At the a mean-field microkinetic model on rev-vdW-DF2 (worse than guessing on published processes) level, thermal ALD of IrSi on Si-terminated IrSi(011) (axes b < a < c) from Ir(C2H4)2Cp, then SiH4, then H2 (doses: 10 Pa for 2 s then 100 Pa for 10 s then 100 Pa for 10 s, with 5 s purges) (remark: this model missed its lab check; growth from the precursor alone may be false; the model has no sink for the precursor's carbon, so any that stays limits growth; self-limited growth, off the film's composition, with solid SiC favoured) shows a net areal density of Ir atoms added per cycle at 300 °C of 1.7 atoms/nm² and a net areal density of Si atoms added per cycle at 300 °C of 2.8 atoms/nm². According to ωB97M-V//ωB97X-D3(BJ), the gas-phase reaction CoF2(NH2)⁻ → CoF2⁻ + NH2 (remark: not checked against measurements; a structure keeps a stray imaginary mode) has a reaction energy for dissociation at 0 K of 2.51 eV. At the scalar-relativistic MP2 level, the Li + Te system (two neutral atoms in free space) (lowest-lying state found, measured from the free-atom dissociation limit) (remark: not checked against measurements) shows an interaction energy at a separation of 1.4 Å of 7.520 eV, an interaction energy at a separation of 1.5 Å of 4.697 eV, an interaction energy at a separation of 1.6 Å of 2.635 eV, an interaction energy at a separation of 1.8 Å of 0.085 eV and an interaction energy at a separation of 2 Å of -1.491 eV. At the r2SCAN+rVV10 level, layered hexagonal phase of GaN with a scandium cation fraction of 16.7%, constrained to stay flat (in-plane lattice fixed to that of wurtzite (0001) at +2% biaxial strain, one Ga40Sc8N48 special quasirandom structure) shows an average effective coordination number of Ga of 3.3, a mean interatomic distance from Ga to its bonded neighbors of 1.899 angstrom, an average effective coordination number of Sc of 4.2, a mean interatomic distance from Sc to its bonded neighbors of 2.074 angstrom, an average effective coordination number of N of 3.3 and a mean interatomic distance from N to its bonded neighbors of 1.921 angstrom. At the CCSD(T)//PBE0-D3(BJ) level, the gas-phase reaction BMe2(tBu) → BHMe2 + Me2C=CH2 (remark: the same calculation in ωB97M-V missed its lab check) shows a single-step barrier height in enthalpy at 298 K of 137.4 kJ/mol. According to r2SCAN + transition-state theory with a kT/h prefactor, near-interface regular oxygen atom, a-SiO2 on a-InGaZnO4, model no. 2 (6.4 Å into the amorphous InGaZnO4 from interface 2, total charge +1, reaction: O-H → H on another O, sought towards the channel's middle) (remark: one path at one site in one model; may include a change elsewhere in the stack; the products have a lower arrangement; not checked against measurements) has a log10(k_rev/s⁻¹) with zero-point energy correction at 125 °C of 8.1 and a log10(k_rev/s⁻¹) with zero-point energy correction at 400 °C of 10.3. At the rev-vdW-DF2 with HSE06 band edges level, the Na interstitial in Si2CN4 (Aea2) (chemical potentials referenced to the elemental phases) (remark: a lower state may be missing; not checked against measurements) shows a defect formation energy at mid-gap of -0.60 eV and a favored charge state for the Fermi level at the gap center of 1 e. According to scalar-relativistic CCSD(T), the N + Br system (two neutral atoms in free space) (lowest-lying state found, measured from the free-atom dissociation limit) (remark: not checked against measurements) has an interaction energy at a separation of 0.125 Å of 11491.4 eV, an interaction energy at a separation of 0.15 Å of 8270.4 eV, an interaction energy at a separation of 0.2 Å of 4750.2 eV, an interaction energy at a separation of 0.25 Å of 3046.6 eV, an interaction energy at a separation of 0.4 Å of 991.5 eV and an interaction energy at a separation of 0.45 Å of 713.5 eV.